With r2SCAN, we obtain for a Ga atom (bonded to 4 O; 3.38 Å from the defect) at an O vacancy holding one H (charge -1; as H on metal; the missing O was bonded to 1 In, 2 Ga and 1 Zn; nearest metals Ga at 2.0 Å, Zn at 2.0 Å, Ga at 2.2 Å, In at 2.4 Å and Zn at 3.3 Å) in amorphous InGaZnO4 (remark: such values missed their lab check; a learned potential made the glass; it may ionize in a larger cell; metals trap two of the electrons, and in HSE06 such forms are almost never as stable as charge +1) a ⁷¹Ga quadrupolar coupling constant C_Q of -16.7 MHz and an asymmetry parameter η of the electric field gradient tensor of 0.48.